{"formula": "ordered GaSe0.5S0.5", "case": "sheet", "xc": "SevenNet-l3i5+D3(BJ) (machine-learned potential)", "energy of mixing from GaSe and GaS as such sheets [meV/atom]": 1.195}